## zinc indium sulfide (Zn₂In₂S₅) (R3m), hole transport
r2SCAN + spin-orbit coupling results
remark: The undoped crystal's own electrons and holes change the coefficient by 10 μV/K or more up to 10¹⁹ per cm³ at 600 K and up to 10¹⁹ at 900 K, and the second set's often at heavier doping and lower temperature too. Those values, of which some even have their sign reversed, hang on the gap, and on giving electrons and holes the same relaxation time. r2SCAN usually makes a gap too narrow. HSE06 gives these bands a gap of 0.85 eV
Seebeck coefficient at 600 K (doping 1e+18 per cm³): 9 μV/K
Seebeck coefficient at 600 K (doping 1e+19 per cm³): 387 μV/K
Seebeck coefficient at 600 K (doping 1e+20 per cm³): 216 μV/K
Seebeck coefficient at 600 K (doping 1e+21 per cm³): 37 μV/K

## calcium indium aluminum fluoride (CaInAlF₆) (P312), electrons as charge carriers
HSE06 + spin-orbit coupling results
Seebeck coefficient at 600 K (doping 1e+18 per cm³): -674 μV/K
Seebeck coefficient at 600 K (doping 1e+19 per cm³): -475 μV/K
Seebeck coefficient at 600 K (doping 1e+20 per cm³): -280 μV/K
Seebeck coefficient at 600 K (doping 1e+21 per cm³): -107 μV/K

## InAlSeS₂ (Cmc2₁), hole transport
HSE06 + spin-orbit coupling results
Seebeck coefficient at 600 K (doping 1e+18 per cm³): 707 μV/K
Seebeck coefficient at 600 K (doping 1e+19 per cm³): 509 μV/K
Seebeck coefficient at 600 K (doping 1e+20 per cm³): 314 μV/K
Seebeck coefficient at 600 K (doping 1e+21 per cm³): 138 μV/K

## YAlTeO₆ (P-31c), hole transport
r2SCAN + spin-orbit coupling results
Seebeck coefficient at 600 K (doping 1e+18 per cm³): 854 μV/K
Seebeck coefficient at 600 K (doping 1e+19 per cm³): 655 μV/K
Seebeck coefficient at 600 K (doping 1e+20 per cm³): 457 μV/K
Seebeck coefficient at 600 K (doping 1e+21 per cm³): 262 μV/K

## Cu₂CdSnSe₂S₂ (C2), hole transport
r2SCAN + spin-orbit coupling results
remark: The undoped crystal's own electrons and holes change the coefficient by 10 μV/K or more up to 10¹⁹ per cm³ at 300 K, up to 10²⁰ at 600 K and up to 10²⁰ at 900 K, and the second set's often at heavier doping and lower temperature too. Those values, of which some even have their sign reversed, hang on the gap, and on giving electrons and holes the same relaxation time. r2SCAN usually makes a gap too narrow. HSE06 gives these bands a gap of 0.83 eV
Seebeck coefficient at 600 K (doping 1e+18 per cm³): -69 μV/K
Seebeck coefficient at 600 K (doping 1e+19 per cm³): 107 μV/K
Seebeck coefficient at 600 K (doping 1e+20 per cm³): 283 μV/K
Seebeck coefficient at 600 K (doping 1e+21 per cm³): 124 μV/K

## Cu₂Al₂Te₃S (C2), electrons as charge carriers
HSE06 + spin-orbit coupling results
Seebeck coefficient at 600 K (doping 1e+18 per cm³): -421 μV/K
Seebeck coefficient at 600 K (doping 1e+19 per cm³): -234 μV/K
Seebeck coefficient at 600 K (doping 1e+20 per cm³): -124 μV/K

## Sr3WN4 (Pmn21), electrons
r2SCAN + spin-orbit coupling results
Seebeck coefficient at 600 K (doping 1e+18 per cm³): -604 μV/K
Seebeck coefficient at 600 K (doping 1e+19 per cm³): -406 μV/K
Seebeck coefficient at 600 K (doping 1e+20 per cm³): -213 μV/K
Seebeck coefficient at 600 K (doping 1e+21 per cm³): -70 μV/K

## rhombohedral perovskite KNbO₃, electrons as charge carriers
HSE06 + spin-orbit coupling results
Seebeck coefficient at 600 K (doping 1e+18 per cm³): -701 μV/K
Seebeck coefficient at 600 K (doping 1e+19 per cm³): -503 μV/K
Seebeck coefficient at 600 K (doping 1e+20 per cm³): -310 μV/K
Seebeck coefficient at 600 K (doping 1e+21 per cm³): -145 μV/K